When trigonal Ga₂AlP₃ (P3m1) is calculated with r²SCAN, the mean atomic volume is 20 Å³ per atom.

When tetragonal AuLi₄ (I4/mmm) is calculated with GGA-PBEsol, the mean atomic volume is 17 Å³ per atom.